Calculated properties

Q: What does the bands' velocities (r2SCAN, with PBEsol's spin-orbit correction) give for C11b Hf2Cu (spin-orbit: if heavy)?
A: The Drude plasma frequency from r2SCAN, SOC-corrected where applicable is 3.27 eV.

Q: What does the bands' velocities (r2SCAN, with PBEsol's spin-orbit correction) give for Hf2BeB3 (P6/mmm)?
A: The Drude plasma frequency from r2SCAN, SOC-corrected where applicable is 5.11 eV.

Q: What does the bands' velocities (r2SCAN, with PBEsol's spin-orbit correction) give for Hf2ZrB2C2 (R-3m) (spin-orbit: if heavy)?
A: The Drude plasma frequency from r2SCAN, SOC-corrected where applicable is 4.03 eV.

Q: What does the bands' velocities (r2SCAN, with PBEsol's spin-orbit correction) give for LiAg4Au4 (I4/mmm) (spin-orbit: if heavy)?
A: The Drude plasma frequency from r2SCAN, SOC-corrected where applicable is 6.46 eV.

Task: estimate the the bands' velocities (r2SCAN, with PBEsol's spin-orbit correction) result for Cr3Re2C4 (R3m) (spin-orbit: if heavy).
Answer: Drude plasma frequency from r2SCAN, SOC-corrected where applicable 3.80 eV

Q: What does the bands' velocities (r2SCAN, with PBEsol's spin-orbit correction) give for TaW3N (P4/nmm) (spin-orbit: if heavy)?
A: The Drude plasma frequency from r2SCAN, SOC-corrected where applicable is 3.96 eV.

Q: What does the bands' velocities (r2SCAN, with PBEsol's spin-orbit correction) give for Pt3TeSe3 (R3m) (spin-orbit: if heavy)?
A: The Drude plasma frequency from r2SCAN, SOC-corrected where applicable is 3.35 eV.

Q: What does the bands' velocities (r2SCAN, with PBEsol's spin-orbit correction) give for TaMoCN (Pmm2) (spin-orbit: if heavy)?
A: The Drude plasma frequency from r2SCAN, SOC-corrected where applicable is 2.21 eV.

Q: What does the bands' velocities (r2SCAN, with PBEsol's spin-orbit correction) give for CsTi4Ge4Te4 (Cmmm) (spin-orbit: if heavy)?
A: The Drude plasma frequency from r2SCAN, SOC-corrected where applicable is 2.60 eV.

Task: estimate the the bands' velocities (r2SCAN, with PBEsol's spin-orbit correction) result for Hf3BeB5 (P-62m) (spin-orbit: if heavy).
Answer: Drude plasma frequency from r2SCAN, SOC-corrected where applicable 5.06 eV

Task: estimate the the bands' velocities (r2SCAN, with PBEsol's spin-orbit correction) result for LuScAl6 (Fm-3m) (spin-orbit: if heavy).
Answer: Drude plasma frequency from r2SCAN, SOC-corrected where applicable 5.97 eV

Task: estimate the the bands' velocities (r2SCAN, with PBEsol's spin-orbit correction) result for In2Te (P-3m1) (spin-orbit: if heavy).
Answer: Drude plasma frequency from r2SCAN, SOC-corrected where applicable 4.44 eV

Task: estimate the the bands' velocities (r2SCAN, with PBEsol's spin-orbit correction) result for TaZn2Al (P4/mmm) (spin-orbit: if heavy).
Answer: Drude plasma frequency from r2SCAN, SOC-corrected where applicable 5.17 eV

Task: estimate the the bands' velocities (r2SCAN, with PBEsol's spin-orbit correction) result for Hf2CN (P4/mmm) (spin-orbit: if heavy).
Answer: Drude plasma frequency from r2SCAN, SOC-corrected where applicable 6.57 eV

Q: What does the bands' velocities (r2SCAN, with PBEsol's spin-orbit correction) give for OsIr3Al4 (R-3m)?
A: The Drude plasma frequency from r2SCAN, SOC-corrected where applicable is 5.36 eV.

Task: estimate the the bands' velocities (r2SCAN, with PBEsol's spin-orbit correction) result for Sc3Sb2Te (Immm).
Answer: Drude plasma frequency from r2SCAN, SOC-corrected where applicable 3.67 eV